Relaxed structures from a DFT study of the aqueous cleavage of the Si-Si bond of SiF3-SiH(SiH3)2 (a cluster model of silicon) by HF; 3 further explicit waters

They can include metastable forms and fragments. Learned potentials proposed many of the starting structures.

The reactants' complex (4 F, 14 H, 3 O and 4 Si atoms, singlet), relaxed in B3LYP-D4 in a continuum of water:
25
pbc="F F F"
F -2.673 -2.074 0.545
Si -1.932 -1.916 -0.871
F -2.628 -0.672 -1.61
F -2.516 -3.174 -1.703
Si 0.389 -2.019 -0.85
Si 1.055 -2.626 1.317
Si 1.329 -0.004 -1.608
F -1.087 0.226 0.524
O 0.347 3.663 0.637
O -1.64 2.31 -0.445
O 0.74 1.453 2.223
H 0.722 -3.13 -1.785
H 0.631 -1.598 2.297
H 0.449 -3.932 1.684
H 2.535 -2.754 1.353
H 2.462 -0.317 -2.518
H 1.841 0.788 -0.464
H 0.325 0.797 -2.352
H 0.617 2.922 1.236
H 1.099 3.795 0.04
H -0.896 2.91 -0.126
H -1.367 1.162 0.052
H -1.562 2.268 -1.413
H 1.614 1.045 2.133
H 0.143 0.876 1.703

The products' complex (4 F, 14 H, 3 O and 4 Si atoms, singlet), relaxed in B3LYP-D4 in a continuum of water:
25
pbc="F F F"
F -1.403 -3.751 0.265
Si -1.064 -2.166 0.087
F -1.846 -2.148 -1.404
F -2.155 -1.114 0.686
Si -0.415 2.036 0.048
Si 0.892 1.812 -1.89
Si -2.696 1.968 -0.506
F -0.272 -2.177 1.588
O 2.603 -1.048 0.411
O 0.37 -1.668 -0.629
O 1.751 -0.765 2.742
H -0.107 3.343 0.694
H 0.409 0.67 -2.711
H 2.318 1.56 -1.54
H 0.819 3.047 -2.713
H -3.551 1.797 0.698
H -3.07 3.251 -1.161
H -2.977 0.868 -1.462
H 2.227 -1.282 3.411
H 0.919 -1.255 2.568
H 2.925 -0.211 0.03
H 1.712 -1.295 -0.055
H 2.35 -0.884 1.422
H -0.07 0.962 1.012
H 0.33 -1.55 -1.591

An intermediate (4 F, 14 H, 3 O and 4 Si atoms, singlet), relaxed in B3LYP-D4 in a continuum of water:
25
pbc="F F F"
F -0.662 2.696 0.603
Si 0.26 1.819 1.658
F -0.146 2.099 3.219
F 1.415 3.061 1.694
Si 1.825 0.229 0.947
Si 1.308 -1.905 1.765
Si 1.793 0.176 -1.4
F -0.991 0.573 1.615
O -1.845 1.891 -1.836
O -2.348 -0.189 -0.453
O -1.497 -2.362 -1.504
H 3.203 0.61 1.368
H 0.105 -2.44 1.074
H 1.027 -1.871 3.226
H 2.431 -2.854 1.534
H 2.83 -0.753 -1.925
H 0.468 -0.279 -1.891
H 2.056 1.529 -1.96
H -1.989 -1.061 -0.864
H -1.225 1.743 -2.568
H -2.161 0.6 -1.095
H -1.334 2.375 -1.159
H -1.829 0.019 0.375
H -2.07 -3.112 -1.275
H -0.624 -2.595 -1.148

The products' complex (4 F, 14 H, 3 O and 4 Si atoms, singlet), relaxed in B3LYP-D4 in a continuum of water:
25
pbc="F F F"
F 1.254 -0.226 -2.108
Si 2.47 0.539 -1.368
F 3.91 -0.189 -1.381
F 2.784 1.463 -2.697
Si -1.264 1.79 0.406
Si -0.526 0.517 2.234
Si -3.57 1.489 0.085
F 2.342 1.831 -0.409
O 1.139 -2.863 -0.077
O -1.233 -1.761 -1.259
O 1.98 -0.452 0.121
H -0.997 3.23 0.675
H -0.609 -0.936 1.938
H -1.404 0.803 3.401
H 0.87 0.852 2.617
H -4.316 1.966 1.28
H -3.885 0.051 -0.119
H -4.05 2.248 -1.101
H 1.671 -3.447 -0.643
H 1.074 -3.319 0.779
H -0.812 -0.996 -1.679
H -0.544 1.417 -0.838
H -0.485 -2.222 -0.831
H 2.507 -0.351 0.931
H 1.694 -1.433 0.041

An intermediate (4 F, 14 H, 3 O and 4 Si atoms, singlet), relaxed in B3LYP-D4 in a continuum of water:
25
pbc="F F F"
F 0.358 -4.783 0.972
Si 0.499 -3.276 0.53
F 1.938 -3.085 -0.071
F 0.289 -2.384 1.805
Si 1.269 0.273 -0.479
Si 2.75 0.345 1.346
Si 1.185 2.576 -0.949
F -0.599 -2.991 -0.557
O -2.447 2.175 0.803
O -1.767 -0.256 0.195
O -3.054 -1.013 -1.926
H 2.195 -0.195 -1.58
H 4.038 1.086 1.156
H 2.097 0.998 2.523
H 3.153 -1.013 1.824
H 0.342 3.282 0.072
H 2.468 3.347 -0.986
H 0.52 2.865 -2.258
H -0.735 -0.181 -0.067
H -1.666 2.741 0.67
H -2.674 2.283 1.741
H -2.066 0.686 0.442
H -2.272 -0.552 -0.641
H -2.475 -0.99 -2.706
H -3.345 -1.937 -1.861

An intermediate (4 F, 14 H, 3 O and 4 Si atoms, singlet), relaxed in B3LYP-D4 in a continuum of water:
25
pbc="F F F"
F -0.778 -2.623 -1.052
Si 0.237 -1.262 -1.276
F 1.351 0.061 -1.473
F 0.574 -1.741 -2.809
Si -1.521 0.195 -0.753
Si -1.517 0.42 1.584
Si -3.586 -0.703 -1.402
F 3.173 -0.932 1.055
O 1.724 2.393 -0.25
O 2.667 1.477 1.812
O 1.3 -1.877 -0.092
H -1.341 1.549 -1.349
H -1.658 -0.921 2.213
H -0.246 1.022 2.065
H -2.639 1.273 2.061
H -3.562 -1.15 -2.821
H -3.92 -1.877 -0.553
H -4.68 0.295 -1.256
H 2.369 2.936 -0.734
H 1.57 1.588 -0.802
H 1.024 -2.711 0.32
H 1.97 1.465 2.494
H 2.875 0.521 1.585
H 2.246 1.931 0.896
H 2.366 -1.328 0.538
